Computed values

With r²SCAN+D3(BJ), we obtain for ordered Sn0.25Si0.5Ge0.25O2 in P1 (remark: doubtful: it includes the strain energy of another functional's geometry) a ΔHf of -2.31 eV per atom.
With r²SCAN, we obtain for In_Ga (site 4 of 4) in Ga2BP3 in Pm (1 in 8) (remark: doubtful: it includes the strain energy of another functional's geometry) a substitution energy E_sub of 1.17 eV.
With r²SCAN+rVV10, we obtain for the beta-mercury sulfide(110) surface in F-43m (4.2 Å film) an electron affinity χ of 4.30 eV.
With GGA-PBE, we obtain for the Cu2Co3(001) surface in Immm (19.0 Å film) a magnetization M of 0.99 μ_B/atom.